* Nb4SnC2P (P-6m2), (11-20) facet, d_slab = 8.1 Å: r2SCAN DOS within ~0.2 eV of EF 0.615 states/eV per atom
* CrMo3B4 (Cm): OFR2 DOS within ~0.4 eV of EF 0.515 states/eV per atom
* Ti4RuAg (P4/mmm), (1 1 0) facet, d_slab = 8.5 Å: r2SCAN E_vac − EF 4.11 eV
* CuZn15 (P-6m2), Ga substituting for Zn (site 1 of 5), 1 in 45: r²SCAN+rVV10 (remark: doubtful) ΔE_sub 0.42 eV
* La3CuAl3Si2 (P31m), antimony replacing silicon (SbSi), 1 in every 6 substituted: PET-OMAD-S (machine-learned potential) ΔE_sub -0.33 eV
* half-Heusler TaIrGe, (1 1 0) facet, d_slab = 12.6 Å: LDA E_vac − EF 4.89 eV
* Ag2PbSnCl6 (R3), neutral Cl vacancy (site 1 of 2), 30-atom cell: r²SCAN+rVV10 computed maximum gap around the Fermi energy 1.225 eV, computed electronic gap between occupied and empty levels 0.529 eV
* Si4CGe3 (P3m1), Sn substituting for C, 1 in 4: LDA DOS within ~0.4 eV of EF 0.152 states/eV per atom
* Nb5Al3 (I4/mcm): PET-OMAD-S (machine-learned potential) atomic volume 16.9 Å^3/atom
* V8Au (I4/mmm): PBEsol (remark: without LO-TO splitting) top zone-centre optical mode 342 cm^-1
* Sr3MgY3S8 (R-3m), neutral Sr vacancy, 30-atom cell, from the pure elements: HSE06 (remark: doubtful: it includes the strain energy of another functional's geometry) formation energy 1.90 eV
* rhombohedral perovskite LaCuO3, rhenium replacing copper (ReCu), 1 in every 8 substituted: r²SCAN+SOC DOS within ~0.4 eV of EF 0.196 states/eV per atom